DFT results

crystal  space group  method  remark  energy of mixing from LaY2Sc3O9 and LaBi2Sc3O9 in the Cm structure [meV/atom]
monoclinic LaYBiSc3O9  #8  DFT (LDA)  doubtful: it includes the strain energy of another functional's geometry  -3.409